{"compound": "BeSi3As2", "space_group": "P-4m2", "system": "(116) surface", "method": "r2SCAN", "surface energy [J/m2]": 1.23}
{"compound": "hexagonal NW (101̄0)", "space_group": "P6₃/mmc, hexagonal", "method": "r2SCAN", "surface energy [J/m2]": 1.07}